compound  symmetry  case  method  theoretical gap between filled and empty levels [eV]
ordered GaP₀.₈Sb₀.₂  Cm  Cd replacing Ga (site 3 of 5), 1/15 substitution  DFT-LDA  0.000